formula  symmetry  system  functional  result  measured
V3PdCu  I4mm  (110) surface plane, thickness t = 4.2 Å  r2SCAN  average nearest-neighbor distance ⟨dNN⟩ 2.395 Å; film thickness t from the outermost nuclear positions 2.075 Å; shortest interatomic distance d_min 2.309 Å  -
Hf2S  P63/mmc  (10-11) surface, 8.4 Å film  PBEsol  surface formation energy 2.04 J m⁻²  -
Ca2H3Cl  P-3m1  -  r2SCAN  unit-cell parameter a 3.846 Å; c 6.565 Å; D_calc 2.342 g/cc; average nearest-neighbor distance ⟨dNN⟩ 2.396 Å; avg. distance from Cl to its 14 NNs 3.107 Å  -
stannite Cu2HgGeS4  -  -  HSE06  calculated maximum gap around the Fermi energy 1.124 eV; calculated energy gap between occupied and unoccupied states 1.124 eV  Cu2HgGeS4 (high-temperature orthorhombic, Pmn21): band gap = 1.6 eV